A neutral titanium-on-rhodium antisite defect (Ti<sub>Rh</sub>) (site 2 of 3) in ScTi<sub>4</sub>Rh<sub>5</sub> (P4/mmm) (40 atoms per supercell) was studied in r2SCAN, where its electronic DOS in a window of about ±0.4 eV centered on the Fermi energy equals 0.914 states/eV per atom.
Within r2SCAN, a neutral Nb interstitial in Nb3SnS6 (P6322) (40-atom cell) is found to have an electronic DOS in a window of about ±0.4 eV centered on the Fermi energy of 0.297 states/eV per atom.
Within PBEsol, a phosphorus substitutional on silicon (P<sub>Si</sub>) (site 4 of 5) in Mo<sub>3</sub>Si<sub>5</sub>C<sub>8</sub> (R3m) (20% P substitution) is found to have an electronic DOS in a window of about ±0.4 eV centered on the Fermi energy of 0.437 states/eV per atom.
A nitrogen substitutional on sulfur (N<sub>S</sub>) (4-fold site) in Ag<sub>2</sub>V<sub>3</sub>S<sub>6</sub>Te (P-62m) (16.7% N substitution) was studied in revTPSS, where its electronic DOS in a window of about ±0.4 eV centered on the Fermi energy equals 0.498 states/eV per atom.
A neutral Se vacancy (site 2 of 3) in Hf2Se3Te (C2/m) (24-atom cell) was studied in PBEsol, where its electronic DOS in a window of about ±0.4 eV centered on the Fermi energy equals 0.356 states/eV per atom.
Within HSE12, a cadmium substitutional on aluminum (Cd<sub>Al</sub>) (site 2 of 2) in NbNiAl<sub>2</sub> (I-4m2) (25% Cd substitution) is found to have an electronic DOS in a window of about ±0.4 eV centered on the Fermi energy of 0.462 states/eV per atom.
Within r2SCAN, TaRhCoZn (F-43m) is found to have an electronic DOS in a window of about ±0.4 eV centered on the Fermi energy of 0.374 states/eV per atom, a degree of spin polarisation around E<sub>F</sub> of 81.14 % and a largest on-site spin moment of 1.221 μ_B.
Within TM, ordered Ge<sub>1.5</sub>Si<sub>3.5</sub>C (Cm) is found to have an electronic DOS in a window of about ±0.4 eV centered on the Fermi energy of 0.073 states/eV per atom.
IrNi<sub>3</sub>Se<sub>8</sub> (P-3m1) was studied in r2SCAN+rVV10, where its electronic DOS in a window of about ±0.4 eV centered on the Fermi energy equals 0.395 states/eV per atom.
Within MS2, ordered Ta<sub>0.5</sub>Nb<sub>0.5</sub>Se<sub>4</sub> (P422) is found to have an electronic DOS in a window of about ±0.4 eV centered on the Fermi energy of 0.245 states/eV per atom.
SrCaPd2Ga4Si2 (C2) was studied in r2SCAN, where its electronic DOS in a window of about ±0.4 eV centered on the Fermi energy equals 0.299 states/eV per atom, its shear modulus (VRH average) equals 38.69 GPa, its polycrystalline Young's modulus (Hill) equals 100.7 GPa, its mixing enthalpy with respect to Imm2 CaPdGa<sub>2</sub>Si and Imm2 SrPdGa<sub>2</sub>Si equals 3.938 meV atom⁻¹, its ν<sub>H</sub> equals 0.302 and its polycrystalline longitudinal sound velocity equals 4.776 km/s.
A germanium substitutional on silicon (Ge<sub>Si</sub>) in Ta<sub>5</sub>AlSi<sub>2</sub> (I4/mcm) (25% Ge substitution) was studied in PBEsol, where its electronic DOS in a window of about ±0.4 eV centered on the Fermi energy equals 0.296 states/eV per atom.
The neutral zirconium vacancy (V<sub>Zr</sub>) (7-fold site) in Zr<sub>5</sub>Si<sub>4</sub> (P6<sub>3</sub>/mcm) (36 atoms per supercell) was studied in LDA, where its electronic DOS in a window of about ±0.4 eV centered on the Fermi energy equals 0.590 states/eV per atom.
Ru substituting for Sn in fluorite-type PtSn2 (Fm-3m) (1 in 16) was studied in PBEsol, where its electronic DOS in a window of about ±0.4 eV centered on the Fermi energy equals 0.456 states/eV per atom.
The neutral copper vacancy (V<sub>Cu</sub>) (site 3 of 3) in NiCu<sub>3</sub>Al<sub>6</sub> (P3m1) (30 atoms per supercell) was studied in MS2, where its electronic DOS in a window of about ±0.4 eV centered on the Fermi energy equals 0.246 states/eV per atom.
Within HSE06, the neutral titanium vacancy (V<sub>Ti</sub>) (site 4 of 5) in Ti<sub>12</sub>PtIn<sub>3</sub> (P4/mmm) (32 atoms per supercell) is found to have an electronic DOS in a window of about ±0.4 eV centered on the Fermi energy of 0.902 states/eV per atom.
Within optPBE-vdW, Nb2Au (P4/nmm) is found to have an electronic DOS in a window of about ±0.4 eV centered on the Fermi energy of 0.848 states/eV per atom.
Within r2SCAN+SOC, Ba4In2O (I41/amd) is found to have an electronic DOS in a window of about ±0.4 eV centered on the Fermi energy of 0.267 states/eV per atom.
Within HSE03, S substituting for C in rock-salt ZrC (Fm-3m) (1 in 16) is found to have an electronic DOS in a window of about ±0.4 eV centered on the Fermi energy of 0.151 states/eV per atom.
An indium substitutional on tin (In<sub>Sn</sub>) (site 1 of 3) in AuSn<sub>4</sub>Sb<sub>3</sub> (Pmn2<sub>1</sub>) (1 of 16 replaced) was studied in PBEsol, where its electronic DOS in a window of about ±0.4 eV centered on the Fermi energy equals 0.248 states/eV per atom.
Pb substituting for Mg in MgLaCuGa (F-43m) (1 in 8) was studied in r2SCAN, where its electronic DOS in a window of about ±0.4 eV centered on the Fermi energy equals 0.413 states/eV per atom.
Within rVV10, Co<sub>3</sub>Si (I4/mmm) is found to have an electronic DOS in a window of about ±0.4 eV centered on the Fermi energy of 1.322 states/eV per atom, a degree of spin polarisation around E<sub>F</sub> of -17.88 % and a largest on-site spin moment of 1.141 μ_B.
Within SCAN, Co<sub>2</sub>ZrSi<sub>2</sub> (I4/mmm) is found to have an electronic DOS in a window of about ±0.4 eV centered on the Fermi energy of 0.469 states/eV per atom.
Within r2SCAN, the neutral tungsten vacancy (V<sub>W</sub>) (site 2 of 2) in Ta<sub>3</sub>W<sub>2</sub>N<sub>5</sub> (Amm2) (50 atoms per supercell) is found to have an electronic DOS in a window of about ±0.4 eV centered on the Fermi energy of 0.229 states/eV per atom.